Crystal; Symmetry; Theory; Remark; Result
Zr5VC6; C2/m; PBEsol; doubtful: two programs disagree under PBEsol; "refractive index at 589 nm 3.841; extinction coefficient k at 589 nm 2.354; extinction coefficient k at 193 nm 2.169"
copper niobium selenide CuNbSe₃; No. 148; PBEsol; doubtful: two programs disagree under PBEsol; refractive index at 589 nm 2.306
Cd₂Sn₂STe₃; No. 99; PBEsol; doubtful: two programs disagree under PBEsol; refractive index at 589 nm 4.353
HgSiSe; No. 11; PBEsol; doubtful; "refractive index at 589 nm 2.822; extinction coefficient k at 589 nm 4.474"